compound, space group, theory, remark, result
CeNi4Cd, F-43m, r2SCAN, -, reflectance (450 nm) 52 %; reflectance (550 nm) 64 %; reflectance (633 nm) 60 %; reflectance (650 nm) 61 %
Ca2Pt3AuZn4, P-4m2, r2SCAN, -, states at the Fermi level per eV per atom of its element (Ca 3d) 0.29; states at the Fermi level per eV per atom of its element (Pt 5d) 0.16; states at the Fermi level per eV per atom of its element (Au 5d) 0.059; states at the Fermi level per eV per atom of its element (Zn 3d) 0.009
ordered Zr0.5Ti0.5Bi2, I422, r²SCAN+rVV10, -, states at the Fermi level 0.32 per eV per atom
C6H13Cl2NO2PtS, P-1, r²SCAN+rVV10, -, field gradient Vzz (N) 8.63 ×10²¹ V/m²; field gradient's asymmetry (N) 0.49; quadrupole coupling size (N) 4.27 MHz; highest NQR line (N) 3.73 MHz; field gradient Vzz (S) -8.72 ×10²¹ V/m²; field gradient's asymmetry (S) 0.70
Cr3Sr2As2O2, I4/mmm, r2SCAN, -, field gradient Vzz (Sr) -0.89 ×10²¹ V/m²; field gradient's asymmetry (Sr) 0.13; quadrupole coupling size (Sr) 6.58 MHz; highest NQR line (Sr) 1.09 MHz; field gradient Vzz (As) 3.76 ×10²¹ V/m²; field gradient's asymmetry (As) 0.07
Eu(OH)Br, C2/m, r2SCAN, -, energy above hull 0.0 meV/atom; cohesive energy 4.31 eV/atom; density 5.15 g/cm³
Co3InSnS2, R-3m, r2SCAN, -, quadrupole coupling size (In) 506 MHz; highest NQR line (In) 84.4 MHz; field gradient Vzz (Sn) 42.5 ×10²¹ V/m²; field gradient's asymmetry (Sn) 0.00; field gradient Vzz (S) -3.82 ×10²¹ V/m²; field gradient's asymmetry (S) 0.00
MgCoSb, R-3m, r2SCAN, -, net magnetic moment 0.00 μB/atom
Mg6Sb2N, Fm-3m, r2SCAN, -, interband ε2 (0.5 eV) 42; interband ε2 (0.75 eV) 16; interband ε2 (1 eV) 15; interband ε2 (1.25 eV) 8.7; interband ε2 (1.5 eV) 6.1; interband ε2 (2 eV) 21
Ba2MnSe3 (barium manganese selenide), Pnma, r²SCAN+rVV10, -, hole mass (along c) 1.4 m_e; hole mass (along a) 2.7 m_e; hole mass (along b) 7.8 m_e
ordered CrBr0.5Cl1.5, Pm, HSE06, -, calculated least direct gap 3.20 eV
intermetallic Ag3Al5, C2/m, r2SCAN, -, resistivity times mean free path along worst axis 13.2 ×10⁻¹⁶ Ω m²
Ag3Cl4F, Cc, r²SCAN+rVV10, -, electron mass (at 15° from the normal to the bc plane) 4.2 m_e; electron mass (along b) 15 m_e; electron mass (at 15° from c) 17 m_e
V2WGe6 (vanadium tungsten germanide), C222, r2SCAN, "metallic, and in good metals electrons carry most of the heat", bulk over shear modulus 1.27; longitudinal sound speed 5.85 km/s; transverse sound speed 3.62 km/s; mean sound speed 4.00 km/s; Debye temperature 485 K; minimum lattice thermal conductivity 1.2 W/(m K)
Ti8C4Bi, C2/m, r2SCAN, -, states at the Fermi level per eV per atom of its element (Ti 3d) 0.73; states at the Fermi level per eV per atom of its element (C 2p) 0.049; states at the Fermi level per eV per atom of its element (Bi 6s) 0.022; states at the Fermi level per eV per atom of its element (Bi 6p) 0.11
BaBe2VF8 (barium beryllium vanadium fluoride), R-3, r²SCAN+U, -, energy above hull 9 meV/atom; density 4.08 g/cm³